According to DFT (r2SCAN), V3BaO8 in P2_1/m has a magnetization M of 0.00 μ_B/atom. At the DFT (r2SCAN) level, LuLiCs2Cl6 in Fm-3m shows a magnetization M of 0.00 μ_B/atom. According to hybrid DFT (HSE06), K2BaMgP2O8 in P-3m1 has a magnetization M of 0.00 μ_B/atom. At the DFT (r2SCAN) level, In5Pd2Ba in Immm shows a magnetization M of 0.00 μ_B/atom.